DFT results

AgAl8Ni6Pt in Cmmm, No. 65, neutral Ni on the Al site (8-fold site), 32-atom supercell
functional: HSE06
D(E) averaged from about 0.4 eV below to about 0.4 eV above EF: 0.314 states/eV per atom

AgFPoRa in P4/nmm, No. 129
functional: r2SCAN
volume: 27.7 A^3/atom

Cs2H6NaSc in Fm-3m, No. 225
functional: PBEsol
remark: without LO-TO splitting
highest optical phonon frequency at Γ: 1311 cm-1

SrHfO3 (strontium hafnate) in R-3, No. 148, neutral Sr vacancy, relative to the pure elements, supercell of 30 atoms
functional: PBEsol
formation energy: 9.11 eV

orthorhombic perovskite potassium niobate, As atom occupying an O lattice site (6-fold site), 1/18 substitution
functional: HSE06
computed maximum gap around the Fermi energy: 1.286 eV
computed energy gap between occupied and unoccupied states: 1.286 eV
M_tot per cell: 1 μ_B
maximum local spin moment: 0.436 μ_B

ordered MgSe0.5Te0.5 in P3m1, No. 156
functional: HSE06
computed Eg: 2.63 eV

Mn5Si3-type pentatitanium trisilicide, Zn atom occupying a Si lattice site, 1/18 substitution
functional: r2SCAN
cell parameter a: 7.450 Å
unit-cell edge length c: 5.122 Å
⟨d⟩ from the doped site to its 11 NNs: 2.735 Å
relative change in volume per atom: 0.318 %

AgPdZr4 in P4/mmm, No. 123, neutral Pd on the Zr site (13-fold site), 24-atom supercell
functional: PBEsol
D(E) averaged from about 0.4 eV below to about 0.4 eV above EF: 0.821 states/eV per atom